Computed values

Q: What does r²SCAN give for Sc4Ir7Si6 in Im-3m?
A: The square root of the Fermi-surface average of v_F² is 3.32 10⁵ m/s, the a-axis plasma energy ħω_p is 2.65 eV, the ω_p,b is 2.65 eV and the c-axis plasma frequency is 2.65 eV.

Task: estimate the r²SCAN result for Nb2BS in P63/mmc.
Answer: square root of the Fermi-surface average of v_F² 6.56 10⁵ m/s, a-axis plasma energy ħω_p 5.27 eV, ω_p,b 5.27 eV and c-axis plasma frequency 4.43 eV

Task: estimate the r²SCAN result for Zr2As3Se in P4mm.
Answer: square root of the Fermi-surface average of v_F² 8.88 10⁵ m/s, a-axis plasma energy ħω_p 5.80 eV, ω_p,b 5.80 eV and c-axis plasma frequency 1.24 eV

Q: What does r²SCAN give for rhombohedral Pt3Te2 in R32, rhombohedral?
A: The square root of the Fermi-surface average of v_F² is 5.85 10⁵ m/s, the a-axis plasma energy ħω_p is 3.71 eV, the ω_p,b is 3.71 eV and the c-axis plasma frequency is 3.75 eV.

Task: estimate the r²SCAN result for tetragonal CaAg2Ge2 in I4/mmm, tetragonal.
Answer: square root of the Fermi-surface average of v_F² 9.31 10⁵ m/s, a-axis plasma energy ħω_p 4.97 eV, ω_p,b 4.97 eV and c-axis plasma frequency 6.28 eV

Q: What does r²SCAN give for Y2OsC2 in Pnma?
A: The square root of the Fermi-surface average of v_F² is 2.72 10⁵ m/s.

Task: estimate the r²SCAN result for cubic AuZnGa in F-43m, cubic.
Answer: square root of the Fermi-surface average of v_F² 12.90 10⁵ m/s, a-axis plasma energy ħω_p 8.75 eV, ω_p,b 8.75 eV and c-axis plasma frequency 8.75 eV

Q: What does r²SCAN give for rhombohedral HfZrN2 in R-3m, rhombohedral?
A: The square root of the Fermi-surface average of v_F² is 9.38 10⁵ m/s, the a-axis plasma energy ħω_p is 8.13 eV, the ω_p,b is 8.13 eV and the c-axis plasma frequency is 7.07 eV.

Task: estimate the r²SCAN result for monoclinic InNb2O6 in C2/m, monoclinic.
Answer: square root of the Fermi-surface average of v_F² 1.88 10⁵ m/s, a-axis plasma energy ħω_p 1.08 eV, ω_p,b 2.00 eV and c-axis plasma frequency 1.46 eV

Q: What does r²SCAN give for tetragonal Mo2CrB2 in P4/mbm, tetragonal?
A: The square root of the Fermi-surface average of v_F² is 2.73 10⁵ m/s, the a-axis plasma energy ħω_p is 3.26 eV, the ω_p,b is 3.26 eV and the c-axis plasma frequency is 2.58 eV.

Task: estimate the r²SCAN result for rhombohedral Lu2Co3Al in R-3m, rhombohedral.
Answer: square root of the Fermi-surface average of v_F² 3.68 10⁵ m/s

Q: What does r²SCAN give for cubic ScNb3C4 in Pm-3m, cubic?
A: The square root of the Fermi-surface average of v_F² is 7.13 10⁵ m/s, the a-axis plasma energy ħω_p is 5.77 eV, the ω_p,b is 5.77 eV and the c-axis plasma frequency is 5.77 eV.

Q: What does r²SCAN give for tetragonal RbSrNb2O6 in P4/mmm, tetragonal?
A: The square root of the Fermi-surface average of v_F² is 5.82 10⁵ m/s, the a-axis plasma energy ħω_p is 3.68 eV, the ω_p,b is 3.68 eV and the c-axis plasma frequency is 3.61 eV.

Task: estimate the r²SCAN result for orthorhombic Sc3GeAs2 in Immm, orthorhombic.
Answer: square root of the Fermi-surface average of v_F² 5.84 10⁵ m/s, a-axis plasma energy ħω_p 4.30 eV, ω_p,b 3.72 eV and c-axis plasma frequency 3.22 eV

Task: estimate the r²SCAN result for monoclinic Pd2AsTe in P21/c, monoclinic.
Answer: square root of the Fermi-surface average of v_F² 4.00 10⁵ m/s, a-axis plasma energy ħω_p 3.32 eV, ω_p,b 2.95 eV and c-axis plasma frequency 3.21 eV

Task: estimate the r²SCAN result for monoclinic Sc3Se2S2 in C2/m, monoclinic.
Answer: square root of the Fermi-surface average of v_F² 5.22 10⁵ m/s, a-axis plasma energy ħω_p 2.55 eV, ω_p,b 3.75 eV and c-axis plasma frequency 2.83 eV

Task: estimate the r²SCAN result for orthorhombic WRh in Pmma, orthorhombic.
Answer: square root of the Fermi-surface average of v_F² 6.04 10⁵ m/s, a-axis plasma energy ħω_p 6.45 eV, ω_p,b 7.40 eV and c-axis plasma frequency 6.28 eV

Q: What does r²SCAN give for Re2N in P63/mmc?
A: The square root of the Fermi-surface average of v_F² is 6.33 10⁵ m/s, the a-axis plasma energy ħω_p is 5.69 eV, the ω_p,b is 5.69 eV and the c-axis plasma frequency is 4.84 eV.

Task: estimate the r²SCAN result for cubic Ta2MoOs in Fm-3m, cubic.
Answer: square root of the Fermi-surface average of v_F² 6.70 10⁵ m/s, a-axis plasma energy ħω_p 4.27 eV, ω_p,b 4.27 eV and c-axis plasma frequency 4.27 eV

Q: What does r²SCAN give for tetragonal La5IrS4 in I4/m, tetragonal?
A: The square root of the Fermi-surface average of v_F² is 2.34 10⁵ m/s, the a-axis plasma energy ħω_p is 2.09 eV, the ω_p,b is 2.09 eV and the c-axis plasma frequency is 2.50 eV.

Task: estimate the r²SCAN result for tetragonal NaBaNb2O6 in P4/mmm, tetragonal.
Answer: square root of the Fermi-surface average of v_F² 6.10 10⁵ m/s, a-axis plasma energy ħω_p 3.69 eV, ω_p,b 3.69 eV and c-axis plasma frequency 3.80 eV

Task: estimate the r²SCAN result for hexagonal Hf2CP in P63/mmc, hexagonal.
Answer: square root of the Fermi-surface average of v_F² 5.70 10⁵ m/s

Q: What does r²SCAN give for orthorhombic ScHf2Sn in Cmcm, orthorhombic?
A: The square root of the Fermi-surface average of v_F² is 3.28 10⁵ m/s.

Task: estimate the r²SCAN result for Li2Pt3Ge in R-3m.
Answer: square root of the Fermi-surface average of v_F² 6.46 10⁵ m/s, a-axis plasma energy ħω_p 4.10 eV, ω_p,b 4.10 eV and c-axis plasma frequency 4.17 eV

Q: What does r²SCAN give for monoclinic AcNi2Si2 in C2/c, monoclinic?
A: The square root of the Fermi-surface average of v_F² is 4.00 10⁵ m/s and the ratio of the second-smallest to the smallest plasma frequency is 1.46.

Q: What does r²SCAN give for HfZr2N in P63/mmc?
A: The square root of the Fermi-surface average of v_F² is 3.25 10⁵ m/s, the a-axis plasma energy ħω_p is 3.80 eV, the ω_p,b is 3.80 eV and the c-axis plasma frequency is 2.94 eV.

Q: What does r²SCAN give for orthorhombic CaMgAu in Pnma, orthorhombic?
A: The square root of the Fermi-surface average of v_F² is 6.18 10⁵ m/s, the a-axis plasma energy ħω_p is 4.55 eV, the ω_p,b is 4.77 eV and the c-axis plasma frequency is 4.12 eV.

Task: estimate the r²SCAN result for tetragonal Zr4RhAg in P4/mmm, tetragonal.
Answer: square root of the Fermi-surface average of v_F² 4.01 10⁵ m/s, a-axis plasma energy ħω_p 3.97 eV, ω_p,b 3.97 eV and c-axis plasma frequency 2.59 eV

Task: estimate the r²SCAN result for BaRu4Sb12 in Im-3.
Answer: square root of the Fermi-surface average of v_F² 2.73 10⁵ m/s, a-axis plasma energy ħω_p 1.55 eV, ω_p,b 1.55 eV and c-axis plasma frequency 1.55 eV

Task: estimate the r²SCAN result for Ni4AlGe3 in R3.
Answer: square root of the Fermi-surface average of v_F² 3.15 10⁵ m/s, a-axis plasma energy ħω_p 3.19 eV, ω_p,b 3.19 eV and c-axis plasma frequency 2.59 eV

Task: estimate the r²SCAN result for B2 ScCu.
Answer: square root of the Fermi-surface average of v_F² 5.73 10⁵ m/s, a-axis plasma energy ħω_p 5.60 eV, ω_p,b 5.60 eV and c-axis plasma frequency 5.60 eV

Task: estimate the r²SCAN result for 2H-niobium diselenide in P63/mmc, hexagonal.
Answer: square root of the Fermi-surface average of v_F² 2.91 10⁵ m/s, a-axis plasma energy ħω_p 3.35 eV, ω_p,b 3.35 eV, c-axis plasma frequency 2.26 eV and average in-plane plasma frequency (r2SCAN) 3.35 eV